At the LDA level, orthorhombic GaAlPAs [Pmm2, #25] (under biaxial strain of +1% in the (001) plane, other dimensions fixed) shows a computed band gap Eg of 1.25 eV. At the r2SCAN level, trigonal In₆SbAs₂P₃ [P31m, #157] (+2% (0001) biaxial strain) shows a computed band gap Eg of 0.17 eV.